Simulation summary

Crystal	System	Theory	Remark	Result
Li2ZrF6(10-10)/Ca4As2O(103)	-	r²SCAN+rVV10 with HSE06 band edges	-	valence band step from Ca4As2O to Li2ZrF6 -6.74 eV; conduction band step from Ca4As2O to Li2ZrF6 0.38 eV
Ti2GaN(0001) on top of WC(10-11)	-	r²SCAN+rVV10	-	work of separation 5.10 J/m2; shortest nearest-neighbour distance across the interface 2.32 angstrom; Φ(Ti2GaN) − Φ(WC) 0.67 eV
ZrO2/largely disordered PbRh interface, interfacial oxygen 4.5 nm⁻²	-	DFT (r2SCAN)	a learned potential made the glass; this method failed its lab check	effective metal work function 5.112 eV
NiSi2(110)/Si(110) junction with Sc replacing Ni at the interface	incorporated dose: 1.59x10^14 at/cm2	DFT (r2SCAN)	another sort of site lies lower; a lone dopant may differ; an idealized interface; this method failed its lab check	segregation energy from bulk NiSi2 -1.55 eV; electron Schottky barrier height shift, doped minus undoped -0.16 eV